First-principles data

Compound	Space group	Case	Functional	Remark	Result
Y3SeS2	P-3m1	-	hybrid DFT (HSE06)	-	density of states N(E) averaged over approximately EF ± 0.4 eV 0.425 states/eV per atom
NiAs-type AlAs	P63/mmc	-	DFT (r2SCAN)	-	density of states N(E) averaged over approximately EF ± 0.4 eV 0.184 states/eV per atom
Ru6NiAl7	R-3	Si substituting for Al (next to 1 Ni and 7 Ru), 1 in 14	DFT (r2SCAN)	-	density of states N(E) averaged over approximately EF ± 0.4 eV 0.594 states/eV per atom
Sc2FeSi2	C2/m	-	DFT (r2SCAN)	-	density of states N(E) averaged over approximately EF ± 0.4 eV 0.599 states/eV per atom
Ag2Cu3	P42/m	neutral v_Ag defect, calculated in a cell of 30 atoms	DFT (r2SCAN)	-	density of states N(E) averaged over approximately EF ± 0.4 eV 0.281 states/eV per atom
VRu2Ga	Fm-3m	neutral Ru-on-Ga antisite, 32-atom cell	DFT (PBEsol)	-	density of states N(E) averaged over approximately EF ± 0.4 eV 0.424 states/eV per atom
In3Ga2Te5	C2/m	neutral Te_Ga defect, calculated in a cell of 30 atoms	DFT (LDA)	-	density of states N(E) averaged over approximately EF ± 0.4 eV 0.434 states/eV per atom
Nb4AlC3	P63/mmc	P substituting for C (site 1 of 2), 16.7% P	DFT (r2SCAN)	-	density of states N(E) averaged over approximately EF ± 0.4 eV 0.407 states/eV per atom
WSi5C6	Pmm2	neutral v_W defect, calculated in a cell of 48 atoms	GFN1-xTB (tight binding)	-	density of states N(E) averaged over approximately EF ± 0.4 eV 0.196 states/eV per atom
Pd2CuIn3	P4/mmm	-	DFT (LDA)	-	density of states N(E) averaged over approximately EF ± 0.4 eV 0.309 states/eV per atom
WAs2	C2/m	neutral Au_i defect, calculated in a cell of 36 atoms	hybrid DFT (HSE06)	-	density of states N(E) averaged over approximately EF ± 0.4 eV 0.267 states/eV per atom
fcc Rh	-	neutral He_i defect, calculated in a cell of 27 atoms	DFT (r2SCAN)	-	density of states N(E) averaged over approximately EF ± 0.4 eV 1.334 states/eV per atom
HfZrNb2Se6Te2	Pm	-	rVV10	-	density of states N(E) averaged over approximately EF ± 0.4 eV 0.535 states/eV per atom; arithmetic mean of the Voigt and Reuss shear moduli 23.86 GPa; Hill Young's modulus EH 59.11 GPa; highest Γ-point phonon frequency of the simulation cell 262.0 cm^-1; mixing energy relative to HfNbSe3Te and ZrNbSe3Te in the Pm structure 2.143 meV/atom; polycrystalline Poisson's ratio ν (Hill average) 0.239
HfPTe	C2/m	-	hybrid DFT (HSE06)	-	density of states N(E) averaged over approximately EF ± 0.4 eV 0.108 states/eV per atom
Sc2Ga2Al	P4/mbm	-	hybrid DFT (HSE06)	-	density of states N(E) averaged over approximately EF ± 0.4 eV 0.380 states/eV per atom
Ga6PSb5	Pm	neutral v_Ga defect (site 2 of 6), calculated in a cell of 24 atoms	hybrid DFT (HSE06)	-	density of states N(E) averaged over approximately EF ± 0.4 eV 0.270 states/eV per atom
Co2Ge3Sn	Aem2	-	DFT (PBEsol)	-	density of states N(E) averaged over approximately EF ± 0.4 eV 0.529 states/eV per atom
LaAg2Si2	I4/mmm	Al_Si defect, 1 of 10 replaced	hybrid DFT (HSE06)	-	density of states N(E) averaged over approximately EF ± 0.4 eV 0.236 states/eV per atom
Ca2MgPt4Si3	P-4m2	Pb_Si defect (4-fold site), 1 of 12 replaced	hybrid DFT (HSE06)	-	density of states N(E) averaged over approximately EF ± 0.4 eV 0.381 states/eV per atom
Sc3Co2In4	P-6	-	r²SCAN+rVV10	-	density of states N(E) averaged over approximately EF ± 0.4 eV 0.503 states/eV per atom; electron spin polarization in an energy window around EF -15.56 %; largest atomic spin magnetic moment 0.923 μB
Pt3In2	P63/mmc	Pb_In defect (site 2 of 3), 1 of 16 replaced	MVS	-	density of states N(E) averaged over approximately EF ± 0.4 eV 0.232 states/eV per atom
CrTiWN3	P3m1	Ni_Cr defect, 1 of 4 replaced	DFT (LDA)	-	density of states N(E) averaged over approximately EF ± 0.4 eV 0.577 states/eV per atom
Au4In5Sn3	Fmm2	neutral v_In defect (site 1 of 3), calculated in a cell of 24 atoms	DFT (LDA)	-	density of states N(E) averaged over approximately EF ± 0.4 eV 0.371 states/eV per atom
Zr3TiIn3Se8	R-3m	neutral Se_Zr defect, calculated in a cell of 30 atoms	DFT (r2SCAN)	-	density of states N(E) averaged over approximately EF ± 0.4 eV 0.347 states/eV per atom
Ta6PtSn	Pm-3	-	hybrid DFT (HSE06)	-	density of states N(E) averaged over approximately EF ± 0.4 eV 0.866 states/eV per atom
Ca2Cu3AlGe4	P-4m2	neutral Cu_Ge defect (site 1 of 3), calculated in a cell of 30 atoms	r²SCAN+D3(BJ)+SOC	-	density of states N(E) averaged over approximately EF ± 0.4 eV 0.263 states/eV per atom
Ruddlesden-Popper Sr3Fe2O6	-	-	vdW-DF2	not the ground state	density of states N(E) averaged over approximately EF ± 0.4 eV 0.517 states/eV per atom; electron spin polarization in an energy window around EF -67.40 %; largest atomic spin magnetic moment 3.321 μB
Ti3AlC	Pm-3m	-	HISS	-	density of states N(E) averaged over approximately EF ± 0.4 eV 0.438 states/eV per atom
Cu2GaAl3	P-4m2	neutral v_Al defect (site 2 of 3), calculated in a cell of 48 atoms	hybrid DFT (HSE06)	-	density of states N(E) averaged over approximately EF ± 0.4 eV 0.289 states/eV per atom
V15W	Cmmm	neutral V vacancy (site 1 of 7), 32-atom cell	DFT (PBEsol)	-	density of states N(E) averaged over approximately EF ± 0.4 eV 1.524 states/eV per atom
NbV4Pt5	P4/mmm	Fe substituting for Pt (site 3 of 3), 20% Fe	DFT (r2SCAN)	-	density of states N(E) averaged over approximately EF ± 0.4 eV 0.856 states/eV per atom
Ti2AgAl3	P3m1	Mn_Ti defect (site 2 of 2), 1 of 8 replaced	hybrid DFT (HSE06)	doubtful: the cells may be in different spin or electronic states, so their differences needn't come from the stated change	density of states N(E) averaged over approximately EF ± 0.4 eV 0.405 states/eV per atom